DFT-LDA gives Cu₃Co₅ (Fmm2, No. 42) ((010) biaxial strain, ε_∥ = -1.5%, ε_⊥ = 0) a density of states N(E) averaged over approximately E_F ± 0.2 eV of 1.020 states/eV per atom, an electron spin polarization in an energy window around E_F of -63.51 % and a maximum local spin moment of 1.446 Bohr magnetons.
GGA-PBE predicts that Pd₂LaGe₂ (I4/mmm, No. 139) has a density of states N(E) averaged over approximately E_F ± 0.2 eV of 0.551 states/eV per atom.